Computed values

formula; space group; system; theory; remark; result; experiment
orthorhombic HfNbTi₂O₈; Cmm2, #35; -; DFT-PBE; -; "electronic density of states near the Fermi level (within about 0.4 eV) 0.341 states/eV per atom; DOS spin polarization near EF 42.75 %; max. atomic spin moment ms 0.268 μ_B"; -
monoclinic Sc₅Al₂P₇; C2/m, #12; +2% (010) biaxial strain; DFT (r2SCAN); -; "electronic density of states near the Fermi level (within about 0.4 eV) 0.110 states/eV per atom; ΔE vs. the undeformed cell 9.882 meV/atom; ⟨σ∥⟩ (tension positive) 4.235 GPa"; -
orthorhombic FePtNi₆; Cmcm, #63; -; vdW-DF; -; "electronic density of states near the Fermi level (within about 0.4 eV) 1.145 states/eV per atom; DOS spin polarization near EF -54.05 %; max. atomic spin moment ms 2.913 μ_B"; -
orthorhombic HfMoCo₂Si₂; Pmc2₁, #26; -; DFT (r2SCAN); -; electronic density of states near the Fermi level (within about 0.4 eV) 0.512 states/eV per atom; -
trigonal Nb₃MoS₇Se; P3m1, #156; -; PBE+D3(BJ); doubtful; electronic density of states near the Fermi level (within about 0.4 eV) 0.530 states/eV per atom; -
orthorhombic MgGePb₂N₄; Aem2, #39; -; DFT (r2SCAN); -; electronic density of states near the Fermi level (within about 0.4 eV) 0.246 states/eV per atom; -
cubic NiSb₃; Im3̄, #204; -1.5% (110) biaxial strain; optB86b-vdW; -; electronic density of states near the Fermi level (within about 0.4 eV) 0.518 states/eV per atom; -
trigonal Ru₆Ir; P3̄m1, #164; -; DFT-PBE; -; electronic density of states near the Fermi level (within about 0.4 eV) 0.850 states/eV per atom; -
tetragonal VTaO₄; I4₁md, #109; -2% (001) biaxial strain; DFT (LDA); -; "electronic density of states near the Fermi level (within about 0.4 eV) 0.389 states/eV per atom; DOS spin polarization near EF 87.48 %; max. atomic spin moment ms 1.700 μ_B"; -
monoclinic IrNi₇Ge₂Si₆; Pm, #6; -; DFT-PBEsol; -; electronic density of states near the Fermi level (within about 0.4 eV) 0.300 states/eV per atom; -
AgF2; -; sheet; rSCAN; -; electronic density of states near the Fermi level (within about 0.4 eV) 0.636 states/eV per atom; -
monoclinic ordered TiGe₀.₅Si₁.₅; P2/c, #13; -2% (001) biaxial strain; DFT (LDA); -; electronic density of states near the Fermi level (within about 0.4 eV) 0.358 states/eV per atom; -
rhombohedral Fe₂Pt₃; R3̄m, #166; FM spin arrangement; DFT (LDA); doubtful; "electronic density of states near the Fermi level (within about 0.4 eV) 1.470 states/eV per atom; DOS spin polarization near EF -7.41 %"; -
La5Sb3; P63/mcm; -; r2SCAN+D3(BJ); doubtful; electronic density of states near the Fermi level (within about 0.4 eV) 0.930 states/eV per atom; -
Zr3NbO8; Pmm2; -; revPBE; doubtful; electronic density of states near the Fermi level (within about 0.4 eV) 0.302 states/eV per atom; -
monoclinic Ti₆CN₅; C2/m, #12; +2.25% (100) biaxial strain; LAK; -; electronic density of states near the Fermi level (within about 0.4 eV) 0.359 states/eV per atom; -
orthorhombic RhIr₃O₈; Cmmm, #65; -; DFT-PBEsol; -; electronic density of states near the Fermi level (within about 0.4 eV) 0.467 states/eV per atom; -
Al2NCl; P3m1; -; DFT (LDA); doubtful; electronic density of states near the Fermi level (within about 0.4 eV) 0.097 states/eV per atom; -
trigonal Zr₂Pt₃S₂Se₈; P3̄m1, #164; under uniaxial strain of +1.2% in the [112̄0] direction; GFN1-xTB (tight binding); doubtful: it relaxed to a cell whose proportions differ from the given one's by over 8%; "electronic density of states near the Fermi level (within about 0.4 eV) 0.605 states/eV per atom; ΔE vs. the undeformed cell -0.819 meV/atom; σ_uniaxial (tensile > 0) 1.015 GPa"; -
orthorhombic MnSe₂; Pnma, #62; same cell size and shape as MnS₂; DFT-PBE; -; "electronic density of states near the Fermi level (within about 0.4 eV) 0.597 states/eV per atom; max. atomic spin moment ms 2.222 μ_B"; unstrained MnSe2 (cubic, Pa-3): ordered moment 5 μB (for Mn, 4.2 K)
trigonal HfMo₂N₃; P3̄m1, #164; -; BLYP; -; electronic density of states near the Fermi level (within about 0.4 eV) 0.365 states/eV per atom; -
tetragonal LuBa₂Cu₃O₆; P4/mmm, #123; -2.4% (001) biaxial strain; AM05; doubtful: the average over energy may be far from the value at the Fermi level itself, and can even change the other way; electronic density of states near the Fermi level (within about 0.4 eV) 0.358 states/eV per atom; -
monoclinic Ni₄B₃; -; -3% (100) biaxial strain; DFT-PBEsol; -; electronic density of states near the Fermi level (within about 0.4 eV) 0.443 states/eV per atom; -
tetragonal LaCu₄Al₈; I4/mmm, #139; -; RPBE; -; electronic density of states near the Fermi level (within about 0.4 eV) 0.285 states/eV per atom; -